formula & case & functional & remark & activation energy of the reaction from the adsorbed state, from the local Arrhenius slope at 400 °C [eV] & log10(k/s⁻¹) from the adsorbed state at 400 °C & lg(k$_{rev}$/s⁻¹), T = 400 °C & k$_B$ T² d ln k$_{des}$/dT for the gaseous product at 400 °C [eV] & base-10 logarithm of the product desorption rate constant in s⁻¹ at 400 °C & log10 of the reactive sticking coefficient at 400 °C \\
\hline
amorphous SiO$_2$ with 4.1 OH per 100 Å² of surface & reaction O-H* + MoO2Cl2 → O-MoO2Cl* + HCl at a full inhibitor layer of ethanol (bound by EtOH + OH* → C2H5O* + H2O; 3.4 per nm²), less one molecule per cell,, 10 Pa gas pressure, 1.45 nm² cell & transition-state theory on ωB97M-V//r²SCAN+rVV10 & not checked against measurements; one patch of a glass that a learned potential made; the slab has a lower form; with estimated vibrations & 0.72 & 7.8 & 8.5 & 0.37 & 12.4 & -4.4 \\